the study of a defect (r2SCAN, along one configuration coordinate) predicts that P on S's site in K3YSc2Se2S4 in C2/m has a room-temperature linewidth of the acceptor emission band of 0.43 eV and a total Huang-Rhys (HR) factor of the defect centre of 20.4. the study of a defect (r2SCAN, along one configuration coordinate) gives P on S's site in LiAgBeSiS4 in I-4 a room-temperature linewidth of the acceptor emission band of 0.37 eV and a total Huang-Rhys (HR) factor of the defect centre of 6.8. r2SCAN+rVV10 gives P on S's site in LiAgSiS3 in Cc a room-temperature linewidth of the acceptor emission band of 0.35 eV and a total Huang-Rhys (HR) factor of the defect centre of 7.3. the study of a defect (r2SCAN, along one configuration coordinate) gives the point defect Ni_Cu in chalcopyrite copper aluminum ditelluride a room-temperature linewidth of the acceptor emission band of 0.24 eV and a total Huang-Rhys (HR) factor of the defect centre of 9.5. the study of a defect (r2SCAN, along one configuration coordinate) predicts that the point defect N_O in PtMo₂O₈ in C2/c has a room-temperature linewidth of the acceptor emission band of 0.49 eV and a total Huang-Rhys (HR) factor of the defect centre of 8.8.